DFT results

## ReO2 (space group Pbcn)
r2SCAN meta-GGA results
net magnetization: 0.00 Bohr magnetons per atom

## Rb2LiCaCl5 (space group Cmc21)
r2SCAN+rVV10 results
mean Rb Bader volume: 27.2 Å^3
mean Li Bader volume: 3.8 Å^3
mean Ca Bader volume: 13.2 Å^3
mean Cl Bader volume: 35.9 Å^3

## Ag₅Cr₂Cl₁₂ (space group C2/m)
r2SCAN+U results
ħω_p: 1.34 eV
Fermi-surface rms average of v_F: 4.40 ×10⁵ m/s
interconnect figure of merit ρλ: 119 ×10⁻¹⁶ Ω m²
smallest intraband plasma frequency: 0.09 eV
largest principal value of ω_p: 2.30 eV
best-axis ρλ: 40.6 ×10⁻¹⁶ Ω m²

## CaNi₃As₂ (space group C2/m)
r2SCAN meta-GGA results
volume: 15.4 Å³ per atom

## La₇Co₄InGe₁₂ (space group P4/m)
r2SCAN meta-GGA results
mean Bader charge on lanthanum atoms: 1.41 e
mean Bader charge on cobalt atoms: -0.33 e
mean Bader charge on indium atoms: -0.47 e
mean Bader charge on germanium atoms: -0.67 e

## shandite-type Ni₃Tl₂S₂
r2SCAN meta-GGA results
reflectance at a wavelength of 450 nm: 43 %
reflectance at a wavelength of 550 nm: 42 %
reflectance at a wavelength of 633 nm: 46 %
reflectance at a wavelength of 650 nm: 46 %

## KGaH3BP2O10 (space group C2/c)
r2SCAN meta-GGA results
stiffness coefficient c46: -4.3 GPa

## CrIrAl2 (space group Fm-3m)
r2SCAN meta-GGA results
absorption cross section per unit volume of a small sphere in water from 400 to 700 nm: 14 μm²/μm³
absorption cross section per unit volume of a small sphere in water from 700 to 1350 nm: 7.6 μm²/μm³

## CuZn₂SnSe₄ (space group I4̄2m), Mössbauer signal from 119Sn nuclei
r2SCAN+rVV10 results
Sn IS vs. CaSnO₃ or SnO₂: 3.05 mm/s
Sn Mössbauer ΔE_Q: 0.21 mm/s
electric field gradient V_zz at Sn: -2.48 ×10²¹ V/m²
tin electric field gradient (EFG) asymmetry parameter: 0.00

## Ba₂Ag₂CuZnF₁₄ (space group C2/c)
r2SCAN meta-GGA results
compression modulus: 63 GPa

## Ba2Mg15Zn2 (space group R-3m)
r2SCAN meta-GGA results
formation energy per atom: -0.04 eV per atom

## MgTa₅C₆ (space group C2/m)
r2SCAN meta-GGA results
distance between the nearest tantalum and carbon atoms: 2.21 Å
distance between the nearest magnesium and carbon atoms: 2.24 Å